Calculated properties

a-InGaZnO (In:Ga:Zn = 2:3:1), O atom (bonded to 1 In and 2 Ga; to 2 In and 2 Ga without the defect; 3.48 Å from the defect) at interstitial H (charge +1; as a hydroxyl; nearest metals Ga at 2.5 Å, In at 2.6 Å, Ga at 2.7 Å, In at 2.9 Å and Ga at 2.9 Å) by r²SCAN (remark: such values missed their lab check; a learned potential made the glass) → nuclear quadrupole coupling constant C_Q of ¹⁷O -2.62 MHz, EFG asymmetry parameter η 0.26
non-crystalline In-Zn oxide of metal composition In:Zn = 1:1, O atom (bonded to 2 In and 2 Zn; 3.00 Å from the defect) at an O vacancy holding two H (charge +2; as one H on metal and a hydroxyl; the missing O was bonded to 3 In and 1 Zn; nearest metals Zn at 1.8 Å, In at 2.2 Å, In at 2.3 Å, In at 2.8 Å and In at 3.0 Å) by r²SCAN (remark: such values missed their lab check; a learned potential made the glass) → nuclear quadrupole coupling constant C_Q of ¹⁷O 1.46 MHz, EFG asymmetry parameter η 0.05
amorphous In-Ga-Zn oxide (In:Ga:Zn = 2:1:1), O atom (bonded to 1 In, 1 Ga and 1 Zn; 2.71 Å from the defect) at an O vacancy (charge +2; the missing O was bonded to 2 Ga and 1 Zn; nearest metals Ga at 1.8 Å, Zn at 1.9 Å, Ga at 2.7 Å, Ga at 2.7 Å and Ga at 3.4 Å) by HSE06 on r2SCAN geometries (remark: such values missed their lab check; a learned potential made the glass) → nuclear quadrupole coupling constant C_Q of ¹⁷O 5.22 MHz
non-crystalline Ga-Zn oxide of metal composition Ga:Zn = 1:5, O atom (bonded to 4 Zn; 3.13 Å from the defect) at interstitial H (charge +1; as a hydroxyl; nearest metals Zn at 2.3 Å, Zn at 2.5 Å, Zn at 2.5 Å, Zn at 2.6 Å and Zn at 2.7 Å) by LAK on r2SCAN geometries (remark: such values missed their lab check; a learned potential made the glass) → nuclear quadrupole coupling constant C_Q of ¹⁷O -1.21 MHz
amorphous In-Ga oxide (In:Ga = 1:2), O atom (bonded to 4 In; 3.49 Å from the defect) at an O vacancy (charge +2; the missing O was bonded to 2 In and 1 Ga; nearest metals Ga at 2.2 Å, In at 2.5 Å, Ga at 2.5 Å, In at 2.9 Å and In at 3.5 Å) by LAK on r2SCAN geometries (remark: such values missed their lab check; a learned potential made the glass) → nuclear quadrupole coupling constant C_Q of ¹⁷O -2.32 MHz
a-InGaZnO4 (low density, 4.75 g/cc), O atom (bonded to 2 In, 1 Ga and 1 Zn; to 1 In, 1 Ga and 1 Zn without the defect; 3.09 Å from the defect) at an O vacancy (charge 0; the missing O was bonded to 2 In and 1 Ga; nearest metals Ga at 1.4 Å, In at 2.0 Å, In at 2.0 Å, Ga at 3.1 Å and Zn at 3.1 Å) by r²SCAN (remark: such values missed their lab check; a learned potential made the glass) → nuclear quadrupole coupling constant C_Q of ¹⁷O -3.08 MHz, EFG asymmetry parameter η 0.89
amorphous In-Ga oxide (In:Ga = 2:1), O atom (bonded to 2 In and 1 Ga; 2.69 Å from the defect) at an O vacancy holding two H (charge +2; as one H on metal and a hydroxyl; the missing O was bonded to 4 In; nearest metals In at 2.1 Å, In at 2.2 Å, In at 2.5 Å, In at 2.6 Å and Ga at 3.6 Å) by LAK on r2SCAN geometries (remark: such values missed their lab check; a learned potential made the glass) → nuclear quadrupole coupling constant C_Q of ¹⁷O 5.60 MHz
non-crystalline Ga-Zn oxide of metal composition Ga:Zn = 5:1, O atom (bonded to 3 Ga; 2.59 Å from the defect) at interstitial H (charge -1; as H on metal; nearest metals Ga at 1.6 Å, Ga at 2.6 Å, Ga at 2.7 Å, Ga at 2.8 Å and Zn at 2.9 Å) by r²SCAN (remark: such values missed their lab check; a learned potential made the glass; usually not the lowest form at this charge) → nuclear quadrupole coupling constant C_Q of ¹⁷O 4.08 MHz, EFG asymmetry parameter η 0.46
a-InGaZnO (In:Ga:Zn = 3:1:1), O atom (bonded to 3 In and 1 Zn; 2.66 Å from the defect) at an O vacancy with one H 4.0 Å away (charge -1; as H on metal; the missing O was bonded to 2 In and 2 Zn; the metals nearest to the vacant site are Ga at 1.6 Å, In at 1.6 Å, Zn at 2.1 Å, Ga at 3.2 Å and Zn at 3.4 Å) by HSE06 on r2SCAN geometries (remark: such values missed their lab check; a learned potential made the glass; it may ionize in a larger cell; metals trap two of the electrons, and in HSE06 such forms are almost never as stable as charge +1) → nuclear quadrupole coupling constant C_Q of ¹⁷O 3.34 MHz
amorphous In-Ga-Zn oxide (In:Ga:Zn = 1:2:1), O atom (bonded to 1 In, 1 Ga and 2 Zn at 1.96 to 2.11 Å), defect-free, quenched sample 8 by r²SCAN (remark: such values missed their lab check; a learned potential made the glass) → nuclear quadrupole coupling constant C_Q of ¹⁷O -1.11 MHz, EFG asymmetry parameter η 0.07
non-crystalline In-Ga oxide of metal composition In:Ga = 1:5, O atom (bonded to 1 In and 2 Ga at 1.91 to 2.14 Å), melt-quench model no. 8, without defects by HSE06 on r2SCAN geometries (remark: such values missed their lab check; a learned potential made the glass) → nuclear quadrupole coupling constant C_Q of ¹⁷O 6.22 MHz
a-InGaZnO (In:Ga:Zn = 1:3:6), O atom (bonded to 4 Zn at 1.93 to 2.20 Å), melt-quench model no. 6, without defects by r²SCAN (remark: such values missed their lab check; a learned potential made the glass; the sign means little, as η is near 1) → nuclear quadrupole coupling constant C_Q of ¹⁷O -1.23 MHz, EFG asymmetry parameter η 0.94